Simulation summary

An As dopant on an O site (As_O) in ordered Hf0.5Zr0.5O2 in P-1 (at the 2i position of the ordered alloy, a site surrounded by 1 Hf, 2 Zr and 1 O atoms at 2.20 Å on average) was studied in DD-RSH-CAM, where its distance between As and its nearest neighbor O in the +7 charge state equals 1.74 angstrom, its displacement of As from the lattice site in charge state +7 equals 2.61 angstrom and its displacement of As from the lattice site in charge state +3 equals 1.87 angstrom.
An As dopant on a Mg site (As_Mg) in ordered Mg0.5Zn0.5O in Pmc21 (ordered alloy) was studied in hybrid DFT (HSE06) (remark: this charge state isn't settled), where its distance between As and its nearest neighbor O in the +3 charge state equals 1.70 angstrom, its displacement of As from the lattice site in charge state +3 equals 0.04 angstrom, its distance between As and its nearest neighbor O in the +1 charge state equals 1.81 angstrom and its displacement of As from the lattice site in charge state +1 equals 0.06 angstrom.
The As interstitial (As_i) in WO3 in P21/c was studied in hybrid DFT (HSE06) (remark: this charge state isn't settled), where its distance between As and its nearest neighbor O in the +5 charge state equals 1.82 angstrom.
Within DD-RSH-CAM, As on Nb's site in B-Nb2O5 in C2/c is found to have a distance between As and its nearest neighbor O in the +2 charge state of 1.65 angstrom and a displacement of As from the lattice site in charge state +2 of 0.85 angstrom.